Calculated properties

crystal & space group & case & theory & result \\
\hline
tetragonal IrZn2 & No. 139 & - & r2SCAN & mean atoms-in-molecules (AIM) charge on Ir -0.89 e; mean atoms-in-molecules (AIM) charge on Zn 0.44 e \\
rhombohedral Cr(OH)3 & No. 148 & - & r2SCAN+U & V/N 7.4 A^3/atom \\
monoclinic Y6Zn2S3 & No. 12 & - & r2SCAN & mean Bader atomic volume of yttrium 19.3 Å³; mean Bader atomic volume of zinc 34.7 Å³; mean Bader atomic volume of sulfur 27.2 Å³ \\
tetragonal RaReO4 & No. 88 & - & r2SCAN shifted to the HSE06 gap & n_⊥c (λ = 589 nm) 2.15; refractive index along the c axis at 589 nm 2.11 \\
ScPt12Sn3 & P4/mmm & 119Sn Mössbauer spectrum & r2SCAN & mean isomer shift δ with respect to CaSnO3 or SnO2 1.43 mm/s \\
orthorhombic LaPdSnGe & No. 63 & - & r2SCAN & average interband ε₂ between 800 and 2500 nm 23 \\
Y3Mg3RhCu2 & P-62m & - & r2SCAN & V/N 21.2 A^3/atom \\
orthorhombic Na5CuF8 & No. 65 & - & r2SCAN shifted to the HSE06 gap & direct absorption onset at α = 1 μm⁻¹ 4.12 eV; theoretical onset energy in excess of the band gap E_g 0.15 eV; direct absorption onset at α = 10 μm⁻¹ 4.74 eV; direct optical absorption coefficient α at λ = 589 nm 0.00 per μm; theoretical maximum power conversion efficiency of a 0.5 μm thick solar cell from direct absorption 0.0 % \\
tetragonal Ca2Ni4AlGe3 & No. 115 & - & r2SCAN & elastic stiffness constant C11 162 GPa; elastic stiffness constant C12 53.5 GPa; elastic stiffness constant C13 96.0 GPa; elastic stiffness constant C33 146 GPa; elastic stiffness constant C44 54.0 GPa; elastic stiffness constant C66 36.6 GPa \\
triclinic AgCd2(BO3)2 & No. 2 & - & r2SCAN & m*_DOS (electrons) 8.5 m_e; conduction band effective density of states N_c at room temperature 6.2e+20 per cm³; energy of the next same-spin conduction band above the lowest conduction band 2.42 eV; hole effective mass m_p* 8.9 m_e; effective hole mass for density of states calculations 7.4 m_e; hole effective density of states (Nv) at room temperature 5.1e+20 per cm³ \\
C4H8AgNO2S & P212121 & - & r2SCAN+rVV10 & mean atoms-in-molecules (AIM) charge on Ag 0.58 e; mean atoms-in-molecules (AIM) charge on C 0.46 e; mean atoms-in-molecules (AIM) charge on O -1.26 e; mean atoms-in-molecules (AIM) charge on N -1.11 e; mean atoms-in-molecules (AIM) charge on H 0.16 e; mean atoms-in-molecules (AIM) charge on S -0.02 e \\
monoclinic Na3LiZnRuO6 & No. 5 & - & r2SCAN & Curie–Weiss temperature 76 K \\
EuPtGe & P213 & - & r2SCAN & bare plasma frequency ω_pl 2.27 eV; rms band velocity at the Fermi level 3.40 ×10⁵ m/s; resistivity–mean free path product (ρλ) 38.8 ×10⁻¹⁶ Ω m²; transport spin polarization P_t -41 % \\
cubic Y2CuAg & No. 225 & - & r2SCAN & interband imaginary permittivity ε″ at 0.5 eV 50; interband imaginary permittivity ε″ at 0.75 eV 51; interband imaginary permittivity ε″ at 1 eV 29; interband imaginary permittivity ε″ at 1.25 eV 10; interband imaginary permittivity ε″ at 1.5 eV 6.3; interband imaginary permittivity ε″ at 2 eV 5.8 \\
trigonal NaMnVCl6 & No. 163 & - & r2SCAN+U & T_C 10 K; T_MFA 20 K; Curie–Weiss temperature 14 K; magnon bandwidth W 7.4 meV; spin stiffness D 5.4 meV Å²; micromagnetic exchange constant 0.07 pJ/m \\
monoclinic Mg3Pd2In4 & No. 12 & - & r2SCAN & interband imaginary permittivity ε″ at 0.5 eV 86; interband imaginary permittivity ε″ at 0.75 eV 44; interband imaginary permittivity ε″ at 1 eV 38; interband imaginary permittivity ε″ at 1.25 eV 37; interband imaginary permittivity ε″ at 1.5 eV 32; interband imaginary permittivity ε″ at 2 eV 20 \\